compound  space group  case  theory  remark  result
beta-Si3N4  -  carbon–hydrogen defect pair (C_N–H_i), charge -1, spin 1/2, on the N site with 3 Si at a mean 1.74 Å, about Cs symmetry, nucleus: N with 3 Si at 1.71 to 1.74 Å, 1.74 Å from the atom with the most spin, mean of 2 alike, the higher in isotropic coupling's size of 2 such  PBEsol on HSE06 geometries  this charge is never the stable one  isotropic ¹⁴N hyperfine coupling a 41.6 MHz; axial ¹⁴N hyperfine coupling b (A∥ = a + 2b) 1.41 MHz; quadrupole coupling eQVzz/h of ¹⁴N -1.99 MHz; net spin on the atom (in its Voronoi cell) 0.062 electrons
HBr(a) → Br(a) + H(a) dissociation step on the Si-terminated (112) facet of tetragonal WSi2  -  -  rev-vdW-DF2  this method missed its lab check  activation barrier from the adsorbed reactant 0.00 eV; energy of the transition state relative to the gas-phase reactant -0.30 eV
amorphous InGaZnO4  -  Ga atom (bonded to 4 O; 3.11 Å from the defect) at interstitial H (charge +1; as a hydroxyl; nearest metals In at 2.6 Å, Ga at 2.7 Å, Zn at 2.7 Å, Zn at 2.8 Å and Ga at 3.0 Å)  LAK on r²SCAN geometries  such values missed their lab check; a learned potential made the glass  quadrupole coupling C_Q of ⁷¹Ga -12.1 MHz
metathesis reaction Ni(CH2CHCH2)2 + SiH2Cl2 → Ni(CH2CHCH2)Cl + SiH2ClCH2CHCH2 in the gas phase  -  -  PBE0-D3(BJ)//ωB97X-D3(BJ)  not checked against measurements  activation enthalpy at 298 K (from separated reactants, singlet path) 66.9 kJ/mol
180° ferroelectric domain wall lying in the (21-30) plane of wurtzite AlN  -  IDB*-type boundary kinked every 2½ cells, advancing by displacement of its kinks, biaxially strained by -4% in the plane normal to the polar axis  r²SCAN+rVV10  not checked against measurements; small changes of the gap are unreliable  calculated band gap (of a single domain, on the supercell's k-mesh) 5.34 eV; calculated band gap (with the walls, on the supercell's k-mesh) 5.38 eV; valence band edge relative to a single domain's -0.05 eV; conduction band edge relative to a single domain's -0.01 eV
aqueous-phase ligand exchange equilibrium [Ga(NH3)5(H2O)]³⁺ + NH3 ⇄ [Ga(NH3)6]³⁺ + H2O  -  -  r²SCAN-D4/SMD//B3LYP-D4 with 12 explicit outer waters  the same calculation in ωB97M-V/SMD missed its lab check; the method's mean absolute error on like measurements is 1.9 log units  log10 of the binding constant at 25 °C 1.9
the gas-phase dissociation CpH → Cp + H  -  parent molecule: cyclopentadiene  r²SCAN-D4//ωB97X-D3(BJ)  not checked against measurements  bond dissociation energy at 0 K 3.25 eV
Sc2Pt  Pnma  at the r2SCAN equilibrium geometry, lattice constants ordered b < a < c  HSE06  -  product ρλ of resistivity and mean free path (constant mean free path, along a) 38.2 ×10⁻¹⁶ Ω m²; product ρλ of resistivity and mean free path (constant mean free path, along b) 19.3 ×10⁻¹⁶ Ω m²; product ρλ of resistivity and mean free path (constant mean free path, along c) 19.3 ×10⁻¹⁶ Ω m²; product ρλ of resistivity and mean free path (constant mean free path, from the conductivity's mean over directions) 23.1 ×10⁻¹⁶ Ω m²
the gas-phase dissociative electron attachment e⁻ + SiCl3(OtBu) → SiCl2(OtBu)⁻ + Cl  -  -  PBE0-D3(BJ)//ωB97X-D3(BJ)  not checked against measurements  thermochemical threshold energy at 0 K 2.38 eV
dissociation step *CCC(C)O → *CCO + *C2 on the (110) facet of Mo  -  -  rev-vdW-DF2  -  C-C distance in the transition state (breaking bond) 1.83 Å; magnitude of the transition state's imaginary frequency (rigid slab) 392 cm-1; net Bader charge on the adsorbate in the transition state -2.24 e; zero-point correction to the forward barrier -0.04 eV
the reaction CH3CH2CH2C* → CH3CH2CHC* + H* on Ru(10-11)  -  -  optB88-vdW//rev-vdW-DF2  not checked against measurements  reaction energy (each species adsorbed separately) 0.00 eV
polar orthorhombic (Pca21) Hf0.5Zr0.5O2 with Ga on 6.25% of the cation sites and compensating vacancies on 1.56% of the O sites  -  (111) epitaxial film, biaxial strain of +1%, alloy modelled by one Hf15Zr15Ga2O63 SQS, spatially uniform switching by oxygen transit through the metal planes, via Pbcm  LDA  not checked against measurements  switching barrier 146.7 meV per formula unit; energy of the reversed state relative to the start, with the dopants left in place 9.4 meV per formula unit; spontaneous polarization (half the charge switched along c) 71.2 μC/cm²